DFT results

At the LAK on r²SCAN geometries level, an In atom (bonded to 6 O at 2.11 to 2.37 Å) (the higher in coupling of 2 such) in In<sub>2</sub>O<sub>3</sub> in the amorphous phase (defect-free, quenched sample 3) (remark: such values missed their lab check, which had only other elements; a learned potential made the glass) shows a quadrupole coupling C_Q of ¹¹⁵In of 120 MHz. At the r²SCAN level, an In atom (with a share of the trapped electrons; neighbours O at 2.20, 2.21, 2.23, 2.26 and 2.39 Å; nearest metal Zn at 2.88 Å; 1.75 Å from the defect) at an O vacancy (charge 0; the missing O was bonded to 2 In and 2 Zn; nearest metals In at 1.7 Å, Zn at 2.3 Å, In at 2.5 Å, Zn at 2.6 Å and Zn at 3.1 Å) in In-Zn-O in the amorphous phase (In:Zn at. ratio 1:3) (remark: such values missed their lab check, which had only other elements; a learned potential made the glass; it may ionize in a larger cell; includes a lasting rearrangement of the glass) shows a quadrupole coupling C_Q of ¹¹⁵In of 183 MHz and a field-gradient asymmetry η of 0.67. According to r²SCAN, an In atom (neighbours O at 2.16, 2.18, 2.32, 2.33 and 2.38 Å; H at 1.75 Å; nearest metal In at 3.20 Å; 1.75 Å from the defect) at interstitial H (charge -1; as H on metal; nearest metals In at 1.7 Å, In at 2.1 Å, In at 3.1 Å, Ga at 3.2 Å and Ga at 3.4 Å) in amorphous In-Ga-Zn oxide (In:Ga:Zn = 4:1:1) (remark: such values missed their lab check, which had only other elements; a learned potential made the glass; usually not the lowest form at this charge) has a quadrupole coupling C_Q of ¹¹⁵In of -377 MHz and a field-gradient asymmetry η of 0.57. At the LAK on r²SCAN geometries level, an In atom (bonded to 6 O; 2.58 Å from the defect) at interstitial H (charge -1; as a hydroxyl; nearest metals Zn at 2.4 Å, Zn at 2.5 Å, In at 2.6 Å, In at 2.6 Å and In at 2.8 Å) in In-Zn-O in the amorphous phase (In:Zn at. ratio 1:2) (remark: such values missed their lab check, which had only other elements; a learned potential made the glass; it may ionize in a larger cell; metals trap two of the electrons, and in HSE06 such forms are almost never as stable as charge +1; includes a lasting rearrangement of the glass) shows a quadrupole coupling C_Q of ¹¹⁵In of -129 MHz. At the r²SCAN level, an In atom (bonded to 5 O at 2.10 to 2.19 Å) in amorphous 10:1:1 indium-gallium-zinc oxide (defect-free, quenched sample 1) (remark: such values missed their lab check, which had only other elements; a learned potential made the glass) shows a quadrupole coupling C_Q of ¹¹⁵In of 193 MHz and a field-gradient asymmetry η of 0.59. At the HSE06 on r²SCAN geometries level, an In atom (bonded to 5 O at 2.06 to 2.36 Å) in low-density a-InGaZnO<sub>4</sub> (ρ = 5.24 g/cm³) (defect-free, quenched sample 3) (remark: such values missed their lab check, which had only other elements; a learned potential made the glass) shows a quadrupole coupling C_Q of ¹¹⁵In of 224 MHz. According to HSE06 on r²SCAN geometries, an In atom (bonded to 4 O; to 5 O without the defect; 2.32 Å from the defect) at an O vacancy (charge +2; the missing O was bonded to 1 In, 1 Ga and 2 Zn; nearest metals Zn at 1.7 Å, In at 2.3 Å, Ga at 2.5 Å, Zn at 3.1 Å and Zn at 3.3 Å) in amorphous 1:1:2 indium-gallium-zinc oxide (remark: such values missed their lab check, which had only other elements; a learned potential made the glass; includes a lasting rearrangement of the glass) has a quadrupole coupling C_Q of ¹¹⁵In of 272 MHz. According to r²SCAN, an In atom (neighbours O at 2.09, 2.09, 2.12, 2.17 and 2.20 Å; nearest metal In at 3.05 Å; 2.41 Å from the defect) at interstitial H (charge +1; as a hydroxyl; nearest metals Zn at 2.4 Å, In at 2.4 Å, In at 2.7 Å, In at 2.8 Å and In at 3.0 Å) in amorphous In-Ga-Zn oxide (In:Ga:Zn = 4:2:3) (remark: such values missed their lab check, which had only other elements; a learned potential made the glass) has a quadrupole coupling C_Q of ¹¹⁵In of 259 MHz and a field-gradient asymmetry η of 0.27. According to r²SCAN, an In atom (bonded to 5 O at 2.05 to 2.13 Å) in In-Zn-O in the amorphous phase (In:Zn at. ratio 2:1) (defect-free, quenched sample 1) (remark: such values missed their lab check, which had only other elements; a learned potential made the glass) has a quadrupole coupling C_Q of ¹¹⁵In of 298 MHz and a field-gradient asymmetry η of 0.21. At the r²SCAN level, an In atom (bonded to 6 O; to 5 O without the defect; 2.82 Å from the defect) at interstitial H (charge -1; as a hydroxyl; nearest metals In at 2.5 Å, In at 2.5 Å, In at 2.8 Å, In at 3.0 Å and In at 3.1 Å) in In-Ga-O in the amorphous phase (In:Ga at. ratio 3:1) (remark: such values missed their lab check, which had only other elements; a learned potential made the glass; it may ionize in a larger cell; metals trap two of the electrons, and in HSE06 such forms are almost never as stable as charge +1; includes a lasting rearrangement of the glass) shows a quadrupole coupling C_Q of ¹¹⁵In of -399 MHz and a field-gradient asymmetry η of 0.63. According to LAK on r²SCAN geometries, an In atom (bonded to 5 O; 2.83 Å from the defect) at an O vacancy (charge 0; the missing O was bonded to 3 In and 1 Zn; nearest metals In at 2.0 Å, In at 2.4 Å, Zn at 2.6 Å, In at 2.8 Å and Zn at 3.4 Å) in In-Zn-O in the amorphous phase (In:Zn at. ratio 1:1) (remark: such values missed their lab check, which had only other elements; a learned potential made the glass; the sign means little, as η is near 1) has a quadrupole coupling C_Q of ¹¹⁵In of 340 MHz. At the r²SCAN level, an In atom (bonded to 5 O; 3.73 Å from the defect) at an O vacancy holding two H (charge +2; as one H on metal and a hydroxyl; the missing O was bonded to 2 In and 2 Zn; nearest metals In at 2.2 Å, In at 2.6 Å, Zn at 2.7 Å, Zn at 3.0 Å and In at 3.8 Å) in amorphous 2:1:2 indium-gallium-zinc oxide (remark: such values missed their lab check, which had only other elements; a learned potential made the glass; the structure isn't a minimum in HSE06; the sign means little, as η is near 1) shows a quadrupole coupling C_Q of ¹¹⁵In of 233 MHz and a field-gradient asymmetry η of 0.95. According to HSE06 on r²SCAN geometries, an In atom (bonded to 6 O; 3.16 Å from the defect) at interstitial H (charge -1; as a hydroxyl; nearest metals Ga at 2.3 Å, In at 2.7 Å, In at 2.7 Å, Zn at 3.1 Å and In at 3.2 Å) in amorphous In-Ga-Zn oxide (In:Ga:Zn = 3:1:2) (remark: such values missed their lab check, which had only other elements; a learned potential made the glass; metals trap two of the electrons, and in HSE06 such forms are almost never as stable as charge +1; includes a lasting rearrangement of the glass) has a quadrupole coupling C_Q of ¹¹⁵In of -184 MHz. According to r²SCAN, an In atom (bonded to 6 O; 3.03 Å from the defect) at interstitial H (charge -1; as H on metal; nearest metals In at 1.9 Å, In at 1.9 Å, In at 2.1 Å, In at 3.0 Å and In at 3.2 Å) in amorphous In-Zn oxide (In:Zn = 5:1) (remark: such values missed their lab check, which had only other elements; a learned potential made the glass; usually not the lowest form at this charge; the sign means little, as η is near 1) has a quadrupole coupling C_Q of ¹¹⁵In of -186 MHz and a field-gradient asymmetry η of 0.97. According to LAK on r²SCAN geometries, an In atom (bonded to 6 O; 3.88 Å from the defect) at interstitial H (charge -1; as a hydroxyl; nearest metals Zn at 2.5 Å, Zn at 2.6 Å, Ga at 2.7 Å, In at 2.8 Å and Ga at 3.0 Å) in amorphous 2:1:1 indium-gallium-zinc oxide (remark: such values missed their lab check, which had only other elements; a learned potential made the glass; the structure isn't a minimum in HSE06; metals trap two of the electrons, and in HSE06 such forms are almost never as stable as charge +1; includes a lasting rearrangement of the glass) has a quadrupole coupling C_Q of ¹¹⁵In of -317 MHz. According to r²SCAN, an In atom (bonded to 5 O; to 6 O without the defect; 2.76 Å from the defect) at an O vacancy (charge 0; the missing O was bonded to 3 In and 1 Ga; nearest metals In at 1.7 Å, Ga at 1.7 Å, In at 2.6 Å, In at 2.8 Å and In at 3.5 Å) in amorphous 3:1:1 indium-gallium-zinc oxide (remark: such values missed their lab check, which had only other elements; a learned potential made the glass) has a quadrupole coupling C_Q of ¹¹⁵In of 305 MHz and a field-gradient asymmetry η of 0.31. According to LAK on r²SCAN geometries, an In atom (with a share of the trapped electrons; neighbours O at 2.12, 2.14, 2.22, 2.31 and 2.52 Å; nearest metal Ga at 2.60 Å; 4.31 Å from the defect) at interstitial H (charge -1; as a hydroxyl; nearest metals Ga at 2.4 Å, In at 2.5 Å, Ga at 2.8 Å, Ga at 2.9 Å and In at 3.0 Å) in amorphous 1:2:1 indium-gallium-zinc oxide (remark: such values missed their lab check, which had only other elements; a learned potential made the glass; it may ionize in a larger cell; metals trap two of the electrons, and in HSE06 such forms are almost never as stable as charge +1; includes a lasting rearrangement of the glass) has a quadrupole coupling C_Q of ¹¹⁵In of 322 MHz and a field-gradient asymmetry η of 0.61. At the r²SCAN level, an In atom (bonded to 5 O; 2.40 Å from the defect) at interstitial H (charge -1; as a hydroxyl; nearest metals Ga at 2.4 Å, In at 2.4 Å, Ga at 2.6 Å, Ga at 2.7 Å and Ga at 3.3 Å) in amorphous In-Ga-Zn oxide (In:Ga:Zn = 1:4:1) (remark: such values missed their lab check, which had only other elements; a learned potential made the glass; metals trap two of the electrons, and in HSE06 such forms are almost never as stable as charge +1; includes a lasting rearrangement of the glass) shows a quadrupole coupling C_Q of ¹¹⁵In of -129 MHz and a field-gradient asymmetry η of 0.13. At the r²SCAN level, an In atom (neighbours O at 2.09, 2.22, 2.24, 2.30 and 2.45 Å; H at 1.79 Å; nearest metal In at 3.11 Å; 1.79 Å from the defect) at an O vacancy holding two H (charge 0; as two H on metals; the missing O was bonded to 3 In and 1 Zn; nearest metals In at 2.0 Å, In at 2.5 Å, Zn at 2.5 Å, In at 2.7 Å and In at 2.8 Å) in amorphous 5:1:3 indium-gallium-zinc oxide (remark: such values missed their lab check, which had only other elements; a learned potential made the glass; includes a lasting rearrangement of the glass) shows a quadrupole coupling C_Q of ¹¹⁵In of -383 MHz and a field-gradient asymmetry η of 0.28. At the HSE06 on r²SCAN geometries level, an In atom (bonded to 5 O; 3.03 Å from the defect) at interstitial H (charge -1; as a hydroxyl; nearest metals Ga at 2.4 Å, In at 2.6 Å, Ga at 2.6 Å, In at 3.0 Å and Zn at 3.1 Å) in amorphous In-Ga-Zn oxide (In:Ga:Zn = 2:3:1) (remark: such values missed their lab check, which had only other elements; a learned potential made the glass; metals trap two of the electrons, and in HSE06 such forms are almost never as stable as charge +1) shows a quadrupole coupling C_Q of ¹¹⁵In of 201 MHz. According to r²SCAN, an In atom (bonded to 6 O; 2.62 Å from the defect) at interstitial H (charge +1; as a hydroxyl; nearest metals Ga at 2.4 Å, In at 2.6 Å, Ga at 2.9 Å, In at 3.0 Å and In at 3.2 Å) in In-Ga-O in the amorphous phase (In:Ga at. ratio 1:1) (remark: such values missed their lab check, which had only other elements; a learned potential made the glass; the sign means little, as η is near 1) has a quadrupole coupling C_Q of ¹¹⁵In of 204 MHz and a field-gradient asymmetry η of 0.93. At the HSE06 on r²SCAN geometries level, an In atom (bonded to 5 O at 2.02 to 2.22 Å) in In-Ga-O in the amorphous phase (In:Ga at. ratio 2:1) (defect-free, quenched sample 1) (remark: such values missed their lab check, which had only other elements; a learned potential made the glass) shows a quadrupole coupling C_Q of ¹¹⁵In of 298 MHz. At the LAK on r²SCAN geometries level, an In atom (bonded to 5 O; 3.33 Å from the defect) at an O vacancy holding two H (charge 0; as two H on metals; the missing O was bonded to 1 In and 3 Zn; nearest metals Zn at 1.9 Å, Zn at 1.9 Å, In at 2.1 Å, Zn at 2.2 Å and In at 3.6 Å) in amorphous 5:1:6 indium-gallium-zinc oxide (remark: such values missed their lab check, which had only other elements; a learned potential made the glass) shows a quadrupole coupling C_Q of ¹¹⁵In of -87 MHz. At the HSE06 on r²SCAN geometries level, an In atom (bonded to 6 O; 3.80 Å from the defect) at an O vacancy holding one H (charge -1; as H on metal; the missing O was bonded to 3 In and 1 Ga; nearest metals Ga at 1.6 Å, In at 1.7 Å, In at 2.3 Å, In at 2.5 Å and Ga at 3.7 Å) in amorphous In-Ga-Zn oxide (In:Ga:Zn = 3:2:1) (remark: such values missed their lab check, which had only other elements; a learned potential made the glass; it may ionize in a larger cell; metals trap two of the electrons, and in HSE06 such forms are almost never as stable as charge +1) shows a quadrupole coupling C_Q of ¹¹⁵In of 130 MHz.